DFT results

At the r2SCAN level, B$_{2}$Mo$_{4}$Si [Cmmm] shows a formation enthalpy of -0.34 eV per atom.
According to r2SCAN, N$_{6}$YZr$_{4}$ [Cmcm] has a net magnetic moment μ of 0.00 Bohr magnetons per atom.
At the r2SCAN, of the electrons alone, at long wavelengths level, CaAlTaO5 [P21/c] shows an optical birefringence of 0.066 and a RI of 1.914.
According to r2SCAN+rVV10, BInS$_{3}$ [R$\bar{3}$c] has a mean atomic volume of 19.5 Å³/atom.
At the HSE06 level, BiKO$_{3}$ [P$\bar{3}$1c] shows a calculated E$_{g}$^dir of 2.69 eV and a calculated band gap including spin-orbit coupling of 2.69 eV. Experiment gives BiKO3 (phase not stated) a band gap of 2.04 eV.
At the the study of adsorption in HSE06 (starting from r2SCAN's structures) level, a (01$\bar{1}$2)-oriented alpha-CuGaO$_{2}$ surface (slab: large) shows an energy of adsorption of CO from the Heyd–Scuseria–Ernzerhof (HSE06) functional of -0.16 eV.
According to r2SCAN, N$_{2}$SrZr [P4/nmm] has a bulk elastic modulus of 116 GPa.
According to PBEsol, Te$_{20}$Zr$_{19}$ [R3m] has a density ρ of 7.71 g/cm3, a formation energy with respect to competing phases of 25 meV per atom and a total DOS at the Fermi energy of 0.22 per eV per atom.
At the the study of a defect in DD-RSH-CAM (with r2SCAN's lattice and size correction) level, Li replacing Mg (Li$_{Mg}$) in chalcopyrite GeMgP$_{2}$ shows a DD-RSH-CAM acceptor ionisation energy of the defect, measured from the valence band edge of 0.25 eV and a DD-RSH-CAM depth of the defect's deepest level from the nearer band edge of 0.25 eV.
At the r2SCAN level, B$_{7}$BiO$_{12}$ [P1] shows a rigidity modulus of 23 GPa and a tensile modulus of 56 GPa.
At the HSE06 level, AsLiO$_{6}$Te [P321] shows a calculated electronic band gap of 3.65 eV.
At the r2SCAN+rVV10 level, Cl$_{2}$Ga$_{4}$Mg$_{2}$O$_{2}$S$_{5}$ [P3m1] shows a mean atomic volume of 19.5 Å³/atom.